Computed values

Compound	Symmetry	Method	Remark	Result
Ti2WO6	P2_1/c	r²SCAN+U	-	largest site-resolved magnetic moment 0.86 μB; μ0M 0.00 T; lowest energy among non-FM spin configurations, referenced to FM -33 meV per magnetic atom
Sr2AlS3	P2/c	r²SCAN	-	volume per atom 26.8 Å^3/atom
Cd3IrO6	R-3c	HSE	-	calculated lowest direct bandgap 1.83 eV
Zr3Mn3GaSn4	P6_3/mmc	r²SCAN	-	ΔEf -0.44 eV/atom
Fe3CoB3	Pmc21	r²SCAN	-	volume per atom 8.5 Å^3/atom
W2O5I2	C2/c	G0W0 with the Wannier-Mott model (from r²SCAN)	with the binding by the Wannier-Mott model	lowest direct exciton energy (G0W0+BSE) 1.01 eV
CuRuO3	Cmmm	r²SCAN	-	largest site-resolved magnetic moment 1.12 μB; μ0M 0.00 T; abs(P(EF)) 0.00 %; lowest energy among non-FM spin configurations, referenced to FM -46 meV per magnetic atom
BaNb2Ni	Amm2	r²SCAN	-	D_calc 5.27 g/cm³; ΔE vs. competing phases 38 meV/atom; cohesive energy 4.98 eV/atom; electronic density of states at the Fermi level N(EF) 0.93 per eV per atom